First-principles data

Crystal, Symmetry, Case, Functional, Density of states within about 0.4 eV of the Fermi energy [states/eV per atom]
Hf3PdNi2Al3, "P-62m, #189", "substitutional cobalt impurity at the nickel site (CoNi), Co doping level: 25%", DFT-r2SCAN, 0.404